We ran HSE06-D3(BJ)//r²SCAN+rVV10 on the etch step (*O)3SiF + HF(g) → (*O)2SiF2 + *OH (HF breaking the Si-O back bond) on (101) face of low cristobalite (SiO2) bearing 4.9 F atoms per nm² (1.63 nm² cell) (remark: r2SCAN+rVV10 missed its lab check on barriers) and found that its E_act (adsorbed reactants → TS) is 1.21 eV, its TS energy relative to isolated reactants is 1.05 eV, its reverse activation barrier is 0.86 eV and its Ea,overall (largest value of later-state energy minus earlier-state energy) is 1.21 eV.
We ran RPBE//r²SCAN+rVV10 on the reaction AsH3(g) → AsH2* + H* (dissociative adsorption) at the two atoms of the upper terrace's last dimer (bare Si and bare Si) on otherwise hydrogen-covered silicon (001)-(2×1) surface with SB steps in the rebonded configuration (4.73 nm² cell) (remark: r2SCAN+rVV10 missed its lab check on barriers) and found that its barrier height referenced to the adsorbed state is 0.43 eV, its ETS relative to separated reactants is 0.16 eV and its barrier for the reverse reaction is 2.16 eV.